DFT results

[rev-vdW-DF2] Ir(C2H4)2(acac)/Ir(211), acac: acetylacetonate (remark: this method missed its lab check on binding energies): harmonic free energy of adsorption at 10 Pa (200 °C) = -1.68 eV, harmonic free energy of adsorption at 10 Pa (300 °C) = -1.34 eV, harmonic free energy of adsorption at 10 Pa (400 °C) = -1.01 eV
[optB88-vdW//rev-vdW-DF2] BBr3* on Mo(111) (remark: the same calculation in rev-vdW-DF2 missed its lab check on binding energies; some starts fell apart, so it may be short-lived): harmonic free energy of adsorption at 10 Pa (200 °C) = -1.85 eV, harmonic free energy of adsorption at 10 Pa (300 °C) = -1.60 eV, harmonic free energy of adsorption at 10 Pa (400 °C) = -1.36 eV
[r2SCAN+rVV10//rev-vdW-DF2] Al(Me-amd)(CH3)2 adsorbed on Ru(10-11), Me-amd: N,N'-dimethylacetamidinate (remark: the same calculation in rev-vdW-DF2 missed its lab check on binding energies; some starts fell apart, so it may be short-lived): harmonic free energy of adsorption at 10 Pa (200 °C) = -1.87 eV, harmonic free energy of adsorption at 10 Pa (300 °C) = -1.49 eV, harmonic free energy of adsorption at 10 Pa (400 °C) = -1.12 eV
[r2SCAN+rVV10//rev-vdW-DF2] SiH2F2 adsorbed on Si-terminated hexagonal MoSi2(10-11) (remark: the same calculation in rev-vdW-DF2 missed its lab check on binding energies): harmonic free energy of adsorption at 10 Pa (200 °C) = 0.82 eV, harmonic free energy of adsorption at 10 Pa (300 °C) = 1.03 eV, harmonic free energy of adsorption at 10 Pa (400 °C) = 1.24 eV
[rev-vdW-DF2] SiH3I adsorbed on Si-terminated C54-TiSi2(111) (remark: this method missed its lab check on binding energies; a pose with a barely broken bond is lower; some starts fell apart, so it may be short-lived): harmonic free energy of adsorption at 10 Pa (200 °C) = 0.77 eV, harmonic free energy of adsorption at 10 Pa (300 °C) = 0.99 eV, harmonic free energy of adsorption at 10 Pa (400 °C) = 1.21 eV